Ho2AuZn16 (R3m, rhombohedral) by r2SCAN meta-GGA → bulk modulus 100 GPa
Cs8Hg7NiH8F48 (Cm) by r2SCAN meta-GGA → shear modulus 7 GPa, Young's modulus 18 GPa
Ni2SiO4(1 0 0) slab (Fd-3m, cubic) by RPBE → adsorption energy of H by RPBE -0.30 eV
MgZnTe2 (P-4m2, tetragonal) by r2SCAN meta-GGA → bulk modulus 43 GPa
CrAs (P6_3/mmc, hexagonal) by r2SCAN+rVV10 → density 6.38 g/cm³, cohesive energy 3.82 eV/atom, states at Fermi level 0.316 per eV per atom; vs experimental value: CrAs (B31 (MnP type), Pnma): density = 6.81 g/cm³
MgTiTeO6 (P4_2nm, tetragonal) by r2SCAN+U → volume 10.8 Å³/atom
Zn2TeS (I-42d), (001) surface by r2SCAN meta-GGA → surface energy 0.53 J/m2
NaBa3SbO6 (R-3c) by an estimate of Ce³⁺'s light (r2SCAN+U ΔSCF and a learned potential's force constants) → estimated Stokes shift of Ce³⁺ 0.33 eV, estimated width of each of Ce³⁺'s two emission bands at 300 K 231 meV
AlSb2Te2Cl4 (P-1), (10-1) surface by the study of adsorption in HSE06 (starting from r2SCAN+rVV10's structures) → adsorption energy of CO by HSE06 -0.16 eV
Al7RhTi8N16 (P-1, triclinic) by r2SCAN meta-GGA → bulk modulus 271 GPa
Nb3V (Fm-3m, cubic) by r2SCAN meta-GGA → formation energy 0.03 eV/atom
Sr3Ga2P4 (C2/c), neutral Ga vacancy by r2SCAN meta-GGA → change of the net moment by a vacancy 1 μB
KBaPS4 (Pnma) by r2SCAN+rVV10 → density 2.91 g/cm³, energy above competing phases -5 meV/atom, cohesive energy 4.12 eV/atom
La3PbO (Pm-3m, cubic) by r2SCAN+rVV10 → density 8.23 g/cm³, energy above competing phases -5 meV/atom, cohesive energy 5.39 eV/atom, states at Fermi level 0.90 per eV per atom
Nb25S48(1 0 0) slab (Cm, monoclinic) by r2SCAN+rVV10 → surface energy 0.32 J/m2
AgZn2BO4 (I-42m, tetragonal) by HSE06 hybrid DFT → computed least direct gap 3.06 eV, computed band gap with spin-orbit coupling 2.05 eV, density 6.22 g/cm³, energy above competing phases 59 meV/atom
Ca3PbSe4 (Pmmm, orthorhombic) by r2SCAN+rVV10 → volume 26.7 Å³/atom
TiGeO4 (Cmmm), (100) surface by r2SCAN meta-GGA → semilocal ionisation energy 7.77 eV, semilocal electron affinity 6.06 eV
K2CaPbO4 (P2/m, monoclinic) by DD-r2SCANH with spin-orbit coupling → excess of the least direct gap over the band gap by DD-r2SCANH 0.28 eV
Cr7IrN16 (Amm2, orthorhombic) by r2SCAN meta-GGA → shear modulus 160 GPa, Young's modulus 367 GPa
Mg2CuZn (Cmcm, orthorhombic) by r2SCAN meta-GGA → bulk modulus 68 GPa
Sr3Mn2O7(1 0 1) slab (I4/mmm, tetragonal) by r2SCAN meta-GGA → ionization energy 4.82 eV
Y2MnFeO6 (P21/c) by r2SCAN+U → formation energy -2.94 eV/atom
Ca7Pb3O2(0 1 0) slab (Cmmm, orthorhombic) by RPBE → adsorption energy of N by RPBE 0.47 eV
Ba4Nb2O9 (P321, trigonal) by HSEsol → computed least direct gap 5.34 eV, computed band gap with spin-orbit coupling 5.23 eV, density 5.83 g/cm³, energy above competing phases -35 meV/atom
SrMg15Ta8N24 (P1, triclinic) by r2SCANh → net magnetic moment 0.00 μB/atom
Sr3AgSn3 (C2/m, monoclinic) by r2SCAN meta-GGA → shear modulus 27 GPa, Young's modulus 66 GPa
ScNi3B2 (Imma, orthorhombic) by r2SCAN meta-GGA → density 6.62 g/cm³, energy above competing phases 0 meV/atom, cohesive energy 5.62 eV/atom, states at Fermi level 0.55 per eV per atom
Ca2CoTeO6 (P2_1/c, monoclinic) by r2SCAN+U → bulk modulus 147 GPa
Mn2Co3Si (Cmmm) by r2SCAN meta-GGA → shear modulus 124 GPa, Young's modulus 310 GPa
BaAg2SiS4 (I-42m, tetragonal) by r2SCAN meta-GGA → net magnetic moment 0.00 μB/atom
MgSiO3 (Pbcn, orthorhombic), carbon interstitial defect by r2SCAN, against HSE06's band edges → defect's donor level, below the conduction-band bottom 3.48 eV, defect's deepest level, from the nearer band edge 3.15 eV